{"formula": "amorphous multicomponent oxide with In, Ga and Zn cations in a mole ratio of 5:1:3", "case": "O atom (neighbours Zn at 1.87 Å (which has 3 O), Zn at 2.01 Å (4 O), In at 2.16 Å (5 O), In at 2.34 Å (6 O); 3.56 Å from the defect) at an O vacancy (charge +1; the missing O was bonded to 2 In, 1 Ga and 1 Zn; nearest metals Ga at 1.8 Å, Zn at 2.0 Å, In at 2.5 Å, In at 3.0 Å and Ga at 3.5 Å)", "xc": "LAK on r2SCAN geometries", "remark": "not checked against measurements; a learned potential made the glass; this form is never the stable one in HSE06", "isotropic ¹⁷O hyperfine coupling [MHz]": -25.9, "principal ¹⁷O hyperfine value (smallest in size) [MHz]": -14.5, "principal ¹⁷O hyperfine value (middle in size) [MHz]": -15.0, "principal ¹⁷O hyperfine value (largest in size) [MHz]": -48.3}
{"formula": "CH3N(CH)CH* → CH3NCH* + CH* on Ir(111)", "xc": "harmonic transition-state theory on rev-vdW-DF2", "remark": "this method missed its lab check on barriers", "log10 of the forward rate constant in s⁻¹ (200 °C)": 4.2, "log10 of the forward rate constant in s⁻¹ (300 °C)": 5.7, "log10 of the forward rate constant in s⁻¹ (400 °C)": 6.8, "log10 of the backward rate constant in s⁻¹ (300 °C, per site at unit coverages)": -0.2}
{"formula": "gas-phase EI fragmentation pathway WCl4 + e⁻ → WCl3 + Cl⁺ + 2e⁻", "xc": "PBE0-D3(BJ)//ωB97X-D3(BJ)", "remark": "not checked against measurements", "thermochemical threshold energy at 0 K [eV]": 16.82}
{"formula": "adsorbed MoHBr3 on Mo(110)", "xc": "r2SCAN+rVV10//rev-vdW-DF2", "remark": "the same calculation in rev-vdW-DF2 missed its lab check; some starts fell apart, so it may be short-lived", "formation energy (against Mo(s), HBr(g) and H2(g)) [eV]": -6.42}